| Formula | Space group | Functional | Plasma frequency [eV] | Fermi-surface rms average of vF [×10⁵ m/s] | ρλ [×10⁻¹⁶ Ω m²] | ωp,min [eV] | Drude plasma energy (maximum over directions) [eV] | Figure of merit ρλ along the optimal transport axis [×10⁻¹⁶ Ω m²] |
|---|---|---|---|---|---|---|---|---|
| SrMg8Zn4 | I4/mmm | r2SCAN | 5.04 | 7.52 | 15.7 | 4.60 | 5.83 | 12.7 |